{"compound": "tetragonal Ti3Rh2Au", "space_group": "P4/mmm", "method": "r²SCAN", "width of hyperbolic range [eV]": 0.00, "mean interband ε2 from 800 to 2500 nm": 49}